Calculated properties

[r2SCAN ΔSCF on r2SCAN+rVV10 geometries] hydroxylated monoclinic HfO2(-111), with 2.3 terminal OH and 2.3 bridging OH per nm², C atom (in C3H9HfNO; bonded to 3 H and N) of the adsorbed product of the step (O)2Hf(NEtMe)2* + H2O → (O)2Hf(NEtMe)(OH)* + HNEtMe (earlier: Hf(NEtMe)4 binds at O-H and loses NEtMe as HNEtMe, then the grafted group loses NEtMe as HNEtMe to another O-H), coverage 0.76 per nm² (remark: not checked against measurements; the product may have lower forms): core-level C 1s binding-energy shift (relative to C bonded to 3 H and N in gaseous Hf(NEtMe)4, a mean over 4 such atoms) = -0.18 eV, initial-state part of the C 1s shift (relative to C bonded to 3 H and N in gaseous Hf(NEtMe)4, a mean over 4 such atoms) = 0.36 eV, final-state (screening) part of the C 1s shift (relative to C bonded to 3 H and N in gaseous Hf(NEtMe)4, a mean over 4 such atoms) = -0.54 eV
[HSE06 ΔSCF on r2SCAN+rVV10 geometries] bare β-Ga2O3(010), C atom (bonded to 2 C and O) of intact adsorbed hexafluoroacetylacetone (enol), coverage 0.73 per nm² (remark: not checked against measurements; the surface is metastable, as it has a lower form; at best metastable, as a reacted form is lower; a bond of the surface opens): core-level C 1s binding-energy shift (relative to C bonded to O and 2 C in gaseous Hhfac, 1.31, 1.36 and 1.52 Å from its heavy neighbours) = -1.37 eV